DFT results

formula	space group	system	theory	DOS within ~0.4 eV of E_F [states/eV per atom]	E_strain [meV per atom]	mean in-plane stress (negative in compression) [GPa]
Al₃B₃Sb₄As₂	P3m1, no. 156	biaxially strained by -2.4% in the (0001) plane	PBEsol	0.183	7.513	-2.767